With HSE06, we obtain for intermetallic FePdNi in #12 (remark: doubtful: it relaxed to a cell whose proportions differ from the given one's by over 8%) a N(E) within ~0.2 eV of E_F of 0.224 states/eV per atom, a spin polarization near E_F of 1.31 % and a maximum spin magnetic moment on a single atom of 3.582 μB.
Calculations on CoS (cobalt sulfide) in #87 with HSE12 yield a N(E) within ~0.2 eV of E_F of 0.574 states/eV per atom.
Calculations on intermetallic Ni3AgSn2Bi in #8 with MACE-MPA-0 (machine-learned potential) yield an atomic volume of 18.4 Å3/atom.
Calculations on intermetallic TiNiZn5 in #123 (ε_biax = +0.8% in the (001) plane) with PBEsol (remark: doubtful) yield an E_strain of 0.382 meV/atom.